Computed values

We ran r2SCAN+rVV10 on KTi9Sn2Bi3 intermetallic [C2/m] and found that its net magnetic moment μ is 0.0 μ_B/atom.
We ran r2SCAN on strontium ruthenium oxide (Sr<sub>6</sub>Ru<sub>5</sub>O<sub>18</sub>) [R-3] and found that its formation enthalpy is -2.1 eV per atom.